DFT results

compound, symmetry, case, theory, frequency of the lowest Γ-point optical mode (negative values denote imaginary frequencies) [1/cm]
MgSiTa₂O₈, "P2, No. 3", -, PBEsol, 114.0
HfSiGe₂, "P4̄m2, No. 115", -, PBEsol, -36.97
BaFCl, P4/nmm, on the lattice of PbFCl, PET-OMat-S (machine-learned potential), 81.19
ordered InTe₀.₂₅Se₀.₅S₀.₂₅, "P3m1, No. 156", -, PBE+D3(BJ), 16.70
Sr₂Au₃Sb₃O₈, "R32, No. 155", -, SevenNet-0 (machine-learned potential), -206.0
BaHfZn₂, "P4/mmm, No. 123", +2% uniaxial strain along [110], PBEsol, 63.58
H2NiO2, P-3m1, at 2 GPa, r²SCAN+rVV10, 343.4
ordered Hf₀.₅Zr₀.₅SSe, "P3̄m1, No. 164", +1% biaxial strain in the (0001) plane, PBE+D3(BJ), 26.35
ordered W₀.₅Mo₀.₅S₂, "P6̄m2, No. 187", +1.5% uniaxial strain along [0001], r²SCAN+D3(BJ), 26.14
L12 AuNi₃, -, -, PBE, 130.4
CaZnO2, P-6m2, -, PBE, -142.1
Al₂NP, "R3m, No. 160", +2.25% shear strain between [0001] and [1-100], PBE+D3(BJ), 147.0
rutile HfO₂, -, -, PET-OMat-S (machine-learned potential), 94.35
In₂S₃, -, two-dimensional (2D) nanosheet, LDA, -86.70
LiPt₂In₃, "R3m, No. 160", -, PET-OMat-S (machine-learned potential), 41.47
LiAlNCl, "R3m, No. 160", -, PBE+D3(BJ), 82.72